Computed values

Pt₄Th₃ (space group I4̄3d) | r2SCAN | Fermi velocity 4.44 10⁵ m/s
CdMgGeSe₄ (space group Pnma) | r2SCAN | energy above competing phases 27 meV/atom
ThAsS (space group P4/nmm) | r2SCAN+rVV10 | calculated band gap 0.0 eV
Na2Ti2As2H (space group I4/mmm), element: H | PBEsol, harmonic | root-mean-square displacement of H along one axis at 298 K by PBEsol 0.157 Å